Calculated properties

Crystal, Symmetry, System, Method, Remark, Result
ScIn3C3, P63/mmc, -, r2SCAN+rVV10, -, cell volume per atom 15.3 Å3/atom
MgCd3O4, "Pmmm, no. 47", +1.5% (001) biaxial strain, DFT (PBEsol), -, cell volume per atom 12.5 Å3/atom
ScIrCoSi, "F-43m, no. 216", -, v2-sregTM, -, magnetic moment 0.25 Bohr magnetons per atom
CIn4Cl6O, "R3m, no. 160", -, rVV10, without LO-TO splitting, top zone-centre optical mode 2133 cm⁻¹
TaPd2Au, "I4/mmm, no. 139", in the unit cell of TaPd2Cu, PET-OMat-S (machine-learned potential), -, polycrystalline shear modulus in the Voigt-Reuss-Hill approximation 95.20 GPa; Hill Young's modulus EH 257.5 GPa; elastic stiffness c11 362.9 GPa; elastic stiffness c12 266.1 GPa; elastic stiffness c13 239.1 GPa; elastic stiffness c33 401.0 GPa
Ni3AuO, Pm-3m, -, r2SCAN meta-GGA, -, calculated band gap 0.00 eV
YAlO2S, P4mm, "-3.6% biaxial strain in the (001) plane, other dimensions held", DFT-LDA, -, energy relative to the unstrained structure 48.47 meV/atom; ⟨σ∥⟩ (tension positive) -16.62 GPa
In5BN5Sb, "Cm, no. 8", -, SevenNet-0 (machine-learned potential), "doubtful: the cells may differ in a second way, such as a distortion that only some of them made, so their differences needn't come from the stated change", enthalpy of formation 0.13 eV/atom
CoI2, -, isolated sheet, r2SCAN meta-GGA, -, ⟨dNN⟩ 2.799 Å; vertical distance between the top and bottom atoms 3.093 Å; cell parameter a 4.041 Å; mean Co-site bond distance (CN = 6) 2.799 Å
Co2PtNi, "Pmma, no. 51", external pressure of 8 GPa, rMS-RPBEl, -, electronic DOS in a window of about ±0.2 eV centered on the Fermi energy 0.820 states/eV per atom; spin polarization near EF -51.25 %; largest single-site spin moment (m_max) 1.877 μB
C8H4I2O2, C2/c, on the lattice of C8H4Br2O2, HSE06+D3(BJ), -, calculated band gap 4.35 eV
MgZnGeSiAs4, I-4, -1.2% uniaxial strain along [110], HSE06 hybrid DFT, -, strain averaged over the two transverse directions 0.328 %